Computed values

compound, symmetry, case, method, result
Pt3Sn2Sb4, Pm, -, PBEsol, density 10.39 g/cm³; energy above competing phases 15 meV/atom; states at Fermi level 0.28 per eV per atom
hexagonal zirconium dichloride (ZrCl2), P6_3/mmc, -, r2SCAN+rVV10, shear modulus 24 GPa; Young's modulus 60 GPa
CaNi2Ge2, I4/mmm, "(105) surface, no spin", r2SCAN, work function 3.6 eV
rhombohedral C2TaZr, R-3m, -, r2SCAN, mean surface energy of the equilibrium shape 1.67 J/m²; share of the equilibrium shape on its main form of face 100 %; flatness of the equilibrium shape 1; elongation of the equilibrium shape 1.01; sphericity of the equilibrium shape 0.81; formation energy of a 5 nm particle -0.712 eV per atom